* Ba3Au (space group Cmcm): r²SCAN+rVV10 E_f -0.39 eV/atom
* NaNiFeF₆ (space group P-31c): r²SCAN+U shifted to the HSE06 gap direct-transition absorption onset at α = 1 × 10⁴ cm⁻¹ 4.44 eV, theoretical optical absorption onset relative to E_g 0.03 eV, direct-transition absorption onset at α = 10 × 10⁴ cm⁻¹ 4.45 eV, direct absorption coefficient at 589 nm 0.00 per μm, ideal PCE at 0.5 μm absorber thickness (direct transitions only) 0.0 %
* La₂Ni₃GaSi₄ (space group P-4m2): r²SCAN E_f -0.75 eV/atom
* Na₂LiGdI₆ (space group C2), 155Gd Mössbauer parameters: r²SCAN+rVV10 isomer shift δ at the Gd site referred to a source embedded in SmPd₃ 0.53 mm/s, Gd Mössbauer quadrupole coupling constant e²qQ -0.59 mm/s, Gd-site V_zz -1.35 ×10²¹ V/m², asymmetry parameter η of the Gd EFG tensor 0.21
* Cs2PtBr4 (space group P4/mmm): r²SCAN+rVV10 ratio of bulk to shear moduli (K/G) 1.69, v_l 2.14 km/s, v_t 1.23 km/s, mean sound velocity v_m 1.37 km/s, Debye temp. 119 K, theoretical minimum κ_L 0.22 W/m·K
* Ba2HfO2S2 (space group I4/mmm): r²SCAN theoretical E_g (direct) 2.99 eV, theoretical energy gap including spin-orbit interaction 2.85 eV
* CsRbNiI₄ (space group P2₁/m): r²SCAN+U+rVV10 Cs-site V_zz 3.05 ×10²¹ V/m², asymmetry parameter η of the Cs EFG tensor 0.31, magnitude of C_Q(Cs) 0.253 MHz, position of the highest-frequency peak in the cesium NQR spectrum 0.054 MHz, Rb-site V_zz -1.92 ×10²¹ V/m², asymmetry parameter η of the Rb EFG tensor 0.93
* TaGe (space group Immm): r²SCAN g(E_F) 0.21 per eV per atom
* CaZr₂F₁₁ (space group Ibam): HSE06 theoretical energy band gap 0.00 eV
* KNaWCl₆ (space group P-31c): r²SCAN+U+rVV10 mean atomic spin moment of tungsten including its induced spin density 2 μ_B
* HfTi3As2P2 (space group P3m1): r²SCAN E_f -1.26 eV/atom
* ScCu₈In₃ (space group R3m): r²SCAN bandwidth of hyperbolic dispersion 0.00 eV, average interband contribution to Im(ε) in the 800–2500 nm range 63
* CmTc₂O₈ (space group P-3m1): r²SCAN+rVV10 shortest Tc–O bond length 1.70 angstrom, nearest-neighbour distance d(Cm–O) 2.32 angstrom
* alpha-CoV2O6 (space group C2/m): r²SCAN+U conduction-band density-of-states effective mass 13 m0, electron effective density of states (Nc) at 300 K 1.1e+21 cm⁻³, separation between the lowest conduction band and the next one of the same spin 0.00 eV, m_h* 14 m0, DOS effective mass m*_DOS (holes) 15 m0, hole effective density of states (Nv) at 300 K 1.5e+21 cm⁻³
* Li2GaAlS4 (space group I-4): r²SCAN asymmetry parameter η of the S EFG tensor 0.89, magnitude of C_Q(S) 14.9 MHz, position of the highest-frequency peak in the sulfur NQR spectrum 8.39 MHz
* V₁₂O₂₉ (space group P-1): r²SCAN+U ⟨V_Bader⟩(V) 6.8 Å^3, ⟨V_Bader⟩(O) 14.1 Å^3